First-principles data

1. anatase HfO2: GW (G0W0@PBE) theoretical bandgap energy 6.35 eV [measured: HfO2 (phase not stated): band gap = 5.8 eV (approximate value)]